Calculated properties

1. CsRbLi$_{2}$SnSe$_{4}$ [P2, #3]: r2SCAN mean electron effective mass 0.38 m_e